Compound	System	Theory	Remark	Result
SiH₃N(CH₃)₂* dissociation into N(CH₃)₂* and SiH₃* on Mo(321)	-	harmonic transition-state theory on RPBE//rev-vdW-DF2	it probably has a faster way to split	log10(k_f/s⁻¹) at 200 °C 11.7; log10(k_f/s⁻¹) at 300 °C 12.0; log10(k_f/s⁻¹) at 400 °C 12.2; 300 °C reverse rate constant per site at unit coverages, log10(k/s⁻¹) 0.1; log10 of the reaction probability per gas-surface collision at 300 °C 0.0
dissociation of adsorbed BHOC(CH₃)(CHC(CH₃)(O)) into acac* and BH* on Ru(0001)	acac: acetylacetonate	harmonic transition-state theory on optB88-vdW//rev-vdW-DF2	the same calculation in rev-vdW-DF2 missed its lab check on barriers	log10(k_f/s⁻¹) at 200 °C 0.1; log10(k_f/s⁻¹) at 300 °C 2.3; log10(k_f/s⁻¹) at 400 °C 3.9; 300 °C reverse rate constant per site at unit coverages, log10(k/s⁻¹) 6.6
the reaction CH3CH* → CH3C* + H* on Si-terminated MnP-type RhSi(011) (axes b < a < c)	-	harmonic transition-state theory on RPBE//rev-vdW-DF2	-	log10(k_f/s⁻¹) at 200 °C -0.2; log10(k_f/s⁻¹) at 300 °C 2.2; log10(k_f/s⁻¹) at 400 °C 3.8; 300 °C reverse rate constant per site at unit coverages, log10(k/s⁻¹) 9.0
surface reaction between Zn(C₂H₅)* and RhF₆* giving Zn(C₂H₅)F* and RhF₅* on rhodium (111)	-	harmonic transition-state theory on rev-vdW-DF2	this method missed its lab check on barriers; the saddle is only one stage's, and another may be higher; DFT didn't follow the whole path	200 °C forward rate constant per site at unit coverages, log10(k/s⁻¹) 13.0; 300 °C forward rate constant per site at unit coverages, log10(k/s⁻¹) 13.1; 400 °C forward rate constant per site at unit coverages, log10(k/s⁻¹) 13.1
the reaction Al(C2H5)F2* → Al(C2H5)F* + F* on Al-terminated Al3Ta(110)	-	harmonic transition-state theory on optB88-vdW//rev-vdW-DF2	the same calculation in rev-vdW-DF2 missed its lab check on barriers	log10(k_f/s⁻¹) at 200 °C 5.5; log10(k_f/s⁻¹) at 300 °C 7.0; log10(k_f/s⁻¹) at 400 °C 8.1; log10 of the reaction probability per gas-surface collision at 300 °C 0.0
reaction Ni(dmap)2* → Ni(dmap)* + dmap* on Si-terminated NiSi2(111)	dmap: 1-dimethylamino-2-propoxide	harmonic transition-state theory on optB88-vdW//rev-vdW-DF2	the same calculation in rev-vdW-DF2 missed its lab check on barriers	log10(k_f/s⁻¹) at 200 °C 6.8; log10(k_f/s⁻¹) at 300 °C 7.9; log10(k_f/s⁻¹) at 400 °C 8.7; 300 °C reverse rate constant per site at unit coverages, log10(k/s⁻¹) -21.1; log10 of the reaction probability per gas-surface collision at 300 °C 0.0
NO* + * → N* + O* on Al/Sc-terminated Al₃Sc(111), with * a surface site	-	harmonic transition-state theory on r2SCAN+rVV10//rev-vdW-DF2	the same calculation in rev-vdW-DF2 missed its lab check on barriers	log10(k_f/s⁻¹) at 200 °C 10.6; log10(k_f/s⁻¹) at 300 °C 11.1; log10(k_f/s⁻¹) at 400 °C 11.4; 300 °C reverse rate constant per site at unit coverages, log10(k/s⁻¹) -21.6
H-transfer step from adsorbed CHCHCHCCHCHO to the Ir(111) surface, CHCHCHCCHCHO* → CHCHCHCCHCO* + H*	-	harmonic transition-state theory on r2SCAN+rVV10//rev-vdW-DF2	the same calculation in rev-vdW-DF2 missed its lab check on barriers	log10(k_f/s⁻¹) at 200 °C 11.2; log10(k_f/s⁻¹) at 300 °C 11.5; log10(k_f/s⁻¹) at 400 °C 11.7; 300 °C reverse rate constant per site at unit coverages, log10(k/s⁻¹) 5.3
reaction Ta(CH3C(CH2)(CH3)N)* → Ta* + CH3C(CH2)(CH3)N* on N-terminated ε-TaN(10-11)	-	harmonic transition-state theory on rev-vdW-DF2	this method missed its lab check on barriers	log10(k_f/s⁻¹) at 200 °C 0.9; log10(k_f/s⁻¹) at 300 °C 3.0; log10(k_f/s⁻¹) at 400 °C 4.4; 300 °C reverse rate constant per site at unit coverages, log10(k/s⁻¹) 9.3
Cl atom transfer from adsorbed SiCl₂N(CH₃)₂ to the Si-terminated CoSi₂(111) surface, leaving SiClN(CH₃)₂*	-	harmonic transition-state theory on rev-vdW-DF2	this method missed its lab check on barriers	log10(k_f/s⁻¹) at 200 °C 7.2; log10(k_f/s⁻¹) at 300 °C 8.3; log10(k_f/s⁻¹) at 400 °C 9.0; 300 °C reverse rate constant per site at unit coverages, log10(k/s⁻¹) 10.6
the reaction CH2CH* → CH2* + CH* on Ni(111)	-	harmonic transition-state theory on optB88-vdW//rev-vdW-DF2	the same calculation in rev-vdW-DF2 missed its lab check on barriers	log10(k_f/s⁻¹) at 200 °C 4.7; log10(k_f/s⁻¹) at 300 °C 6.1; log10(k_f/s⁻¹) at 400 °C 7.2; 300 °C reverse rate constant per site at unit coverages, log10(k/s⁻¹) 5.9
the reaction Ni(CH3N(CH2)CH2CH2N(CH3)CH3)Cl2* → NiCl2* + CH3N(CH2)CH2CH2N(CH3)CH3* on Al/Ni-terminated NiAl(110)	-	harmonic transition-state theory on rev-vdW-DF2	this method missed its lab check on barriers; the barrier may be far too high, as the path may not begin at the reactant's lowest pose	log10(k_f/s⁻¹) at 200 °C 5.0; log10(k_f/s⁻¹) at 300 °C 6.3; log10(k_f/s⁻¹) at 400 °C 7.1; 300 °C reverse rate constant per site at unit coverages, log10(k/s⁻¹) 4.7
CH₂* → CH* + H* on Hf/N-terminated HfN(100)	-	harmonic transition-state theory on RPBE//rev-vdW-DF2	the program warned about an electronic state	log10(k_f/s⁻¹) at 200 °C -5.8; log10(k_f/s⁻¹) at 300 °C -2.5; log10(k_f/s⁻¹) at 400 °C -0.2; 300 °C reverse rate constant per site at unit coverages, log10(k/s⁻¹) 3.6
Al(CH₃)₃Cl* → Al(CH₃)₂Cl* + CH₃* on Al/Rh-terminated RhAl(110)	-	harmonic transition-state theory on RPBE//rev-vdW-DF2	a pose with a barely broken bond is lower	log10(k_f/s⁻¹) at 200 °C 11.8; log10(k_f/s⁻¹) at 300 °C 11.9; log10(k_f/s⁻¹) at 400 °C 12.0
splitting of chemisorbed MoO₂I into adsorbed MoOI and an oxygen adatom on Si-terminated MoSi₂(112) with the tetragonal structure	-	harmonic transition-state theory on RPBE//rev-vdW-DF2	the surface itself rearranges; only an estimate, as no saddle converged	log10(k_f/s⁻¹) at 200 °C 4.9; log10(k_f/s⁻¹) at 300 °C 6.3; log10(k_f/s⁻¹) at 400 °C 7.2
reaction SiIN(CH3)2* → SiN(CH3)2* + I* on Si-terminated ZrSi2(021) (axes c < a < b)	-	harmonic transition-state theory on rev-vdW-DF2	this method missed its lab check on barriers	log10(k_f/s⁻¹) at 200 °C 10.9; log10(k_f/s⁻¹) at 300 °C 11.2; log10(k_f/s⁻¹) at 400 °C 11.4; 300 °C reverse rate constant per site at unit coverages, log10(k/s⁻¹) 3.0
CH₃CH(CH₃)NCHCHN* → CH₃CH(CH₃)NCHCH* + N* on Ni/Si-terminated NiSi(111)	-	harmonic transition-state theory on optB88-vdW//rev-vdW-DF2	the same calculation in rev-vdW-DF2 missed its lab check on barriers	log10(k_f/s⁻¹) at 200 °C 1.6; log10(k_f/s⁻¹) at 300 °C 3.6; log10(k_f/s⁻¹) at 400 °C 5.0; 300 °C reverse rate constant per site at unit coverages, log10(k/s⁻¹) -2.4
the reaction CoO(Me-amd)* → Co(Me-amd)* + O* on Co(0001)	Me-amd: N,N'-dimethylacetamidinate	harmonic transition-state theory on optB88-vdW//rev-vdW-DF2	the same calculation in rev-vdW-DF2 missed its lab check on barriers	log10(k_f/s⁻¹) at 200 °C 2.0; log10(k_f/s⁻¹) at 300 °C 3.8; log10(k_f/s⁻¹) at 400 °C 5.1; 300 °C reverse rate constant per site at unit coverages, log10(k/s⁻¹) 5.5
CH₃O* → CH₃* + O* on Al/Ir-terminated IrAl(110)	-	harmonic transition-state theory on rev-vdW-DF2	this method missed its lab check on barriers	log10(k_f/s⁻¹) at 200 °C -2.1; log10(k_f/s⁻¹) at 300 °C 0.6; log10(k_f/s⁻¹) at 400 °C 2.6; 300 °C reverse rate constant per site at unit coverages, log10(k/s⁻¹) -3.0
reaction PtCl2(CO)2* + Si* → PtCl(CO)2* + SiCl* on Si-terminated PtSi(011) (axes b < a < c)	-	harmonic transition-state theory on optB88-vdW//rev-vdW-DF2	the same calculation in rev-vdW-DF2 missed its lab check on barriers; a pose with a barely broken bond is lower; the saddle has no imaginary mode on a rigid slab	200 °C forward rate constant per site at unit coverages, log10(k/s⁻¹) 10.7; 300 °C forward rate constant per site at unit coverages, log10(k/s⁻¹) 10.7; 400 °C forward rate constant per site at unit coverages, log10(k/s⁻¹) 10.7
the reaction CH3CH2NHCH3* → CH3CHNHCH3* + H* on Ni-terminated δ-Ni2Si(100) (axes b < a < c)	-	harmonic transition-state theory on optB88-vdW//rev-vdW-DF2	the same calculation in rev-vdW-DF2 missed its lab check on barriers	log10(k_f/s⁻¹) at 200 °C 1.4; log10(k_f/s⁻¹) at 300 °C 3.5; log10(k_f/s⁻¹) at 400 °C 4.9; 300 °C reverse rate constant per site at unit coverages, log10(k/s⁻¹) 7.4; log10 of the reaction probability per gas-surface collision at 300 °C -0.5
reaction Ti(CH3CH(CH3)O)* → Ti* + CH3CH(CH3)O* on Si-terminated C49-TiSi2(021) (axes a < c < b)	-	harmonic transition-state theory on RPBE//rev-vdW-DF2	the saddle has no imaginary mode on a rigid slab	log10(k_f/s⁻¹) at 200 °C -9.5; log10(k_f/s⁻¹) at 300 °C -5.8; log10(k_f/s⁻¹) at 400 °C -3.1; 300 °C reverse rate constant per site at unit coverages, log10(k/s⁻¹) 2.6
CH₃N(C)CHC* → CH₃NC* + CHC* on Al/Co-terminated CoAl(110)	-	harmonic transition-state theory on RPBE//rev-vdW-DF2	the program warned about an electronic state; a much lower path may exist	log10(k_f/s⁻¹) at 200 °C -2.0; log10(k_f/s⁻¹) at 300 °C 0.7; log10(k_f/s⁻¹) at 400 °C 2.6
dissociation of adsorbed SiH₂OH into adsorbed SiH₂ and OH on the Si-terminated Mo₃Si(110) surface	-	harmonic transition-state theory on optB88-vdW//rev-vdW-DF2	the same calculation in rev-vdW-DF2 missed its lab check on barriers	log10(k_f/s⁻¹) at 200 °C 10.3; log10(k_f/s⁻¹) at 300 °C 10.7; log10(k_f/s⁻¹) at 400 °C 10.9; 300 °C reverse rate constant per site at unit coverages, log10(k/s⁻¹) 10.8